First-principles data

According to r2SCAN+rVV10, C₄H₇LiO₂ in P2₁/c, #14 has an electron effective mass along b of 2.1 mₑ and an electron effective mass along the c axis of 2.5 mₑ.
At the r2SCAN+rVV10 level, C15H13ClN2O3 in P-1 shows an electron effective mass at 20° from [110] of 1.6 mₑ, an electron effective mass along a direction 26° from [100] of 3.8 mₑ and a conduction-band effective mass at 19° from the normal to the (001) plane of 4.7 mₑ.